DFT (PBEsol) gives TiNb3S6 (space group Cmc21) an enthalpy of formation of -1.34 eV/atom. DFT (r2SCAN) gives MnFeSb (space group P63mc) a cell volume per atom of 16.5 A^3/atom. r²SCAN+rVV10 gives Ni4Bi2S (space group Cmcm) a cell volume per atom of 15.9 A^3/atom. DFT (r2SCAN) predicts that tetragonal WRe3 (space group No. 131) has an enthalpy of formation of 0.10 eV/atom. r²SCAN+rVV10 gives tetragonal CuSb (space group No. 129) (without spin polarization) an enthalpy of formation of 0.16 eV/atom. DFT (r2SCAN) gives orthorhombic K2TiO2S (space group No. 63) a crystallographic density D_x of 2.77 g cm⁻³, a formation energy ΔE_cp relative to the most competing phases of -18 meV per atom and a cohesive energy (E_coh) of 4.87 eV/atom. When P2O5 (Fdd2) is measured, the formation enthalpy is -2.292 eV/atom (orthorhombic, 298 K). When P2O5 (phase not stated) is measured, the cohesive energy is 3385.8 kJ/mol (atomization enthalpy from thermochemical formation enthalpies). the RPA on formation and cohesion (on r²SCAN's orbitals) gives o-phosphorus pentoxide a RPA formation energy of -2.08 eV/atom and a RPA atomization energy per atom of 4.79 eV/atom. DFT (r2SCAN) gives monoclinic PdRuO2 (space group No. 12) (without spin polarization) a crystallographic density D_x of 8.66 g cm⁻³, a cohesive energy (E_coh) of 4.73 eV/atom and a DOS at E_F of 0.468 per eV per atom. DFT (r2SCAN) gives monoclinic K3SiTe3 (space group No. 12) a magnetization M of 0.00 μ_B/atom. r²SCAN+rVV10 gives MgZnSnSb2Te (space group P3m1) a calculated bandgap energy of 0.00 eV. DFT (r2SCAN) gives rhombohedral RbTiTe2 (space group No. 166) a crystallographic density D_x of 5.01 g cm⁻³, a formation energy ΔE_cp relative to the most competing phases of 49 meV per atom, a cohesive energy (E_coh) of 3.51 eV/atom and a DOS at E_F of 0.40 per eV per atom. DFT (r2SCAN) gives rhombohedral Ni8Be3AlSi4(02-21) (space group No. 146) (without spin polarization) an E_surf of 2.25 J m-2.